Simulation summary

Task: estimate the r²SCAN result for one additional S atom incorporated in an amorphous Ta₃₆Si₁₄N₅₀ matrix (avg. across cells) (remark: not checked against measurements; a most stable site has a host atom moved to another place, and a lower one may have been missed; a cell of the glass isn't fully settled; a learned potential made the glass).
Answer: zero-point correction to the solution energy at the most stable site (from triplet S2 gas) 0.04 eV